Pd2CaGeSi in I4mm, #107 was studied in HSE06 (remark: doubtful: it includes the strain energy of another functional's geometry), where its formation energy equals -0.8 eV/atom.